First-principles data

Crystal  Space group  Case  Functional  Remark  Result
Ga-Zn-O in the amorphous phase (Ga:Zn at. ratio 2:1)  -  O atom (of a hydroxyl; neighbours Ga at 1.84 Å (which has 4 O), Ga at 1.92 Å (5 O); H at 0.993 Å; 0.99 Å from the defect) at interstitial H (charge +1; as a hydroxyl; nearest metals Ga at 2.3 Å, Ga at 2.4 Å, Ga at 2.6 Å, Ga at 3.3 Å and Ga at 3.3 Å)  r2SCAN ΔSCF  a learned potential made the glass; without the cell's charged background, about 0.2 eV higher per unit of positive charge  ΔEB(O 1s) with respect to the pristine-film O average 1.22 eV
beta-Ga2O3  C2/m  Ca on Ga's site next to Fe on Ga's site, charge -1, spin 5/2, on the Ga site with 6 O at a mean 2.00 Å and the Ga site with 6 O at a mean 2.00 Å, about C1 symmetry, nucleus: Fe with 6 O at 1.88 to 2.13 Å, part of the defect and with the most spin  PBEsol on HSE06 geometries  transition-metal guests' couplings missed their lab check; the orbital term is left out, and may be large  isotropic hyperfine constant a of iron-57 -16.4 MHz; ⁵⁷Fe dipolar hyperfine parameter A_dip (A∥ = A_iso + 2A_dip) 0.13 MHz
zinc-blende SiGe  F-43m  interstitial vanadium (V, which isn't a vacancy), an ordered alloy, charge +2, spin 3/2, about Td symmetry, nucleus: V with 4 Si at 2.51 Å and 6 Ge at 2.81 to 2.82 Å, part of the defect and with the most spin  HSE06  -  Voronoi atomic spin population ρ 2.487 electrons; PAW-sphere s spin population of the atom 0.020 electrons; atomic p spin population ρp (PAW sphere) 0.022 electrons; d-orbital spin population in the atom's PAW sphere 2.257 electrons
5-atom antimony nucleus on the clean GaAs(110) surface  -  minimum-energy piled-up or vertical arrangement  r2SCAN+rVV10  -  shortest Sb-Sb bond length in the cluster 2.83 Å; shortest distance to a surface As atom 2.59 Å; Bader net charge on the supported cluster (positive = electron-deficient) 0.13 e; net Hirshfeld spin moment of the cluster 0.4 μ_B; adhesion energy from a single-point free-cluster reference at the supported geometry (positive if bound) 5.31 eV
reaction Ru(hfac)2(CO)2* → Ru(hfac)(CO)2* + hfac* on Ru(0001) precovered with 5.0 O per nm²  -  1.59 nm² cell, hfac: hexafluoroacetylacetonate  rev-vdW-DF2  this method missed its lab check on clean surfaces' barriers; the barrier may be too high, as the path starts above the reactants' lowest state; DFT didn't follow the whole path  energy barrier for the surface reaction from the adsorbed initial state 1.07 eV
MgO  Fm-3m  Sc on Mg's site next to Sc on Mg's site, charge 0, spin 1, about D2h symmetry, nucleus: Sc with 6 O at 2.17 to 2.25 Å, part of the defect and with the most spin, mean of 2 alike  HSE06  -  Voronoi atomic spin population ρ 0.749 electrons; PAW-sphere s spin population of the atom 0.015 electrons; atomic p spin population ρp (PAW sphere) 0.023 electrons; d-orbital spin population in the atom's PAW sphere 0.710 electrons
amorphous oxide with a metal composition of In:Ga:Zn = 1:3:6  -  O atom (bonded to 4 Zn at 1.96 to 2.04 Å), defect-free quenched configuration #5  HSE06 on r2SCAN geometries  such values missed their lab check; a learned potential made the glass  ¹⁷O quadrupolar coupling constant C_Q -2.31 MHz
aqueous etch step in which OH⁻ breaks the Si-O bond of the Hf-silicate cluster SiF3-OHf(OH)3  -  1 M etchant, 3 more waters treated explicitly, associative channel, distinct from the lowest-lying path found  ωB97M-V/SMD//B3LYP-D4  this method missed its lab check; the metal has fewer neighbors than in many solids, so may react far more easily than its film; the metal may hold too few waters; forms with a further bridge, which can be much lower, were left out  Gibbs free energy of activation ΔG‡ at 25 °C for the greatest climb from the reactants or any previously reached minimum 61.7 kJ mol⁻¹
Se-doped InSb (F-43m, 4.5×10²⁰ cm⁻³, 3.12% of Sb sites substituted)  -  regular array of uncharged dopant atoms, r2SCAN+rVV10-optimized cell of the undoped host, spin-orbit effects omitted  LAK on r2SCAN geometries  not checked against measurements  computed Eg (undoped host) 0.346 eV
tungsten disilicide  I4/mmm  Be diffusion via vacancies, substituting for Si, as a complex with a vacant Si site  PBEsol on r2SCAN geometries  not checked against measurements; may not be converged with the cell's size  impurity–vacancy binding energy (positive if attractive) -0.35 eV
c-boron nitride  -  O–C defect pair (O_N–C_N), charge +1, spin 1/2, about C1 symmetry, nucleus: B with 3 N at 1.53 to 1.54 Å and 1 C at 1.72 Å, 1.72 Å from the atom with the most spin  r2SCAN on HSE06 geometries  in a test radical the isotropic part was over 25% off the all-electron value  isotropic hyperfine parameter a for ¹¹B 22.0 MHz; A_dip(¹¹B) (A∥ = A_iso + 2A_dip) 13.4 MHz
iridium oxide  P42/mnm  (1 0 0) surface plane, rutile form, slab 18.0 Å thick, relaxed with (1×1) periodicity, cleavage between atomic layers separated by 0.53 Å, top and bottom terminated by O, for the oxygen lying 1.71 Å deeper than the outermost atom  r2SCAN  r2SCAN probably overstates the clean faces' magnetism  z − z_bulk (z along the outward surface normal) 0.08 Å; lateral displacement relative to the bulk-terminated position 0.08 Å; net Bader charge -0.94 e; closest O-Ir contact 1.955 Å; on-site magnetic moment m 0.05 μ_B
carbon substituting for oxygen together with added hydrogen near the amorphous SiO2/amorphous InGaZnO4 interface  -  6.7 Å from interface 2 on the amorphous InGaZnO4 side  HISS  one site in one model; a metastable level in HSE06; includes a wider rearrangement of the stack; an unsure charge correction; the same calculation in HSE06 missed its lab check  thermodynamic transition level ε(+4/+3) relative to the valence band maximum of amorphous InGaZnO4 2.50 eV
cubic Y2O3  Ia-3  N on O's site next to Si on Y's site, charge -1, spin 1/2, on the Y site with 6 O at a mean 2.28 Å, about C1 symmetry, nucleus: O with 4 Y at 2.23 to 2.30 Å, 4.26 Å from the atom with the most spin  r2SCAN on HSE06 geometries  this charge is never the stable one  nuclear quadrupole coupling constant of ¹⁷O -1.12 MHz; Voronoi atomic spin population ρ 0.067 electrons
bulk diffusion of S in Cu  -  -  r2SCAN+rVV10  the same calculation in r2SCAN missed its lab check  migration barrier of the S_Cu–V_Cu complex 0.77 eV
bare Rh(111)  -  ordered monolayer of the phosphonic acid C11H25O4P (R-PO(OH)2 → RPO3H* + ½ H2, R = 11-hydroxyundecyl), 4.02 molecules per nm², 1 per cell  rev-vdW-DF2  not checked against measurements  average reaction energy per adsorbate (uncoated surface and gas as reference, negative = favourable) -2.42 eV; area-normalised energy of reaction between the uncoated substrate and the vapour (negative when exothermic) -9.7 eV/nm²; work function of the bare surface 5.46 eV